Simulation summary

W₂Pt₄Cu(001) (I4/mmm, #139) | r2SCAN | E_vac − E_F 4.79 eV
Ba₅Ga₂(100) (Ibam, #72) | r2SCAN+rVV10 | E_vac − E_F 2.36 eV
Ni4B3 (P21/c), (10-2) surface, no spin | r2SCAN | E_vac − E_F 5.01 eV
tetragonal Mo2B (I4/mcm), (310) surface | r2SCAN | E_vac − E_F 4.45 eV
TbZr₂Ru₃(110) (P4/mmm, #123) | r2SCAN | E_vac − E_F 3.89 eV
LaRu₃B₂(10-11) (P6/mmm, #191) | r2SCAN | E_vac − E_F 3.48 eV
Cs₃Al₁₂O₄N₁₀(001) (P-42m, #111) | r2SCAN+rVV10 | E_vac − E_F 2.11 eV
CaSc₄O₆(001) (C2/m, #12) | r2SCAN | E_vac − E_F 2.65 eV
beta-Nb₂N(10-10) | r2SCAN | E_vac − E_F 3.25 eV
ThTiN₂(103) (Pnma, #62) | r2SCAN | E_vac − E_F 3.07 eV
CrB-type ScSi(101) | r2SCAN | E_vac − E_F 4.05 eV
Co3Si (P63/mmc), (10-10) surface | r2SCAN | E_vac − E_F 4.73 eV
AcTe₃(010) (Cmcm, #63) | vdW-DF-cx | E_vac − E_F 5.28 eV
Ti₃Rh₂AgAu(100) (Cmmm, #65) | r2SCAN | E_vac − E_F 3.89 eV
Hf₃C₂Te₂(0001) (R-3m, #166) | r2SCAN+D4 | E_vac − E_F 4.56 eV
Cu₁₁Au₇Si₂(100) (C2/m, #12) | r2SCAN | E_vac − E_F 4.89 eV
Fe₃Al₂Si₄(023) (Cmcm, #63), without spin polarization | r2SCAN | E_vac − E_F 4.48 eV
Dy₃Ni₃Cu(010) (Cmcm, #63), without spin polarization | r2SCAN | E_vac − E_F 2.47 eV
MgZr₂Cu₂(201) (P4/mbm, #127) | r2SCAN | E_vac − E_F 3.88 eV
La₅Sn₃Se(10-10) (P6₃/mcm, #193) | LDA | E_vac − E_F 4.11 eV
BaPtSn₂(170) (Cmcm, #63) | r2SCAN | E_vac − E_F 2.79 eV
Sr2Pd2In (C2/c), (100) surface | r2SCAN+rVV10 | E_vac − E_F 2.81 eV
RbCa₃Nb₄O₁₃(100) (Pmc2₁, #26) | r2SCAN | E_vac − E_F 1.35 eV
Y₂Pd₆B(21-31) (R-3m, #166) | PBEsol | E_vac − E_F 4.44 eV
Zr₉C₆As₄(100) (C2/m, #12) | r2SCAN | E_vac − E_F 4.22 eV
PtAg3 (Pm-3m), (221) surface | r2SCAN | E_vac − E_F 4.56 eV
YRu2Al2B (P4/mmm), (001) surface | r2SCAN | E_vac − E_F 3.02 eV
BaSn₂Bi(01-12) (R-3m, #166) | r2SCAN+rVV10 | E_vac − E_F 2.88 eV
CaPt2In7 (I4/mmm), (116) surface | r2SCAN | E_vac − E_F 4.05 eV
Ca₂LaRu₂O₇(100) (Cmc2₁, #36) | r2SCAN+rVV10 | E_vac − E_F 2.71 eV
tetragonal spinel CuCr₂O₄(001) | r2SCAN+U | E_vac − E_F 4.94 eV
Zr₃NiPt₂(311) (Cmcm, #63), without spin polarization | r2SCAN | E_vac − E_F 3.93 eV